Calculated properties

When Sr3GaN3(100) (P21/c) is calculated with r²SCAN+rVV10, the γ_surf is 0.89 J m⁻². We ran r2SCAN on Co2Pd(103) (I4/mmm) and found that its γ_surf is 1.85 J m⁻². When the (121) surface of orthorhombic CaHfO3 (Pnma) is calculated with r²SCAN+rVV10, the γ_surf is 1.68 J m⁻². We ran r2SCAN on Cr2VBO6(111) (P21/c) (remark: may be polar) and found that its γ_surf is 1.70 J m⁻².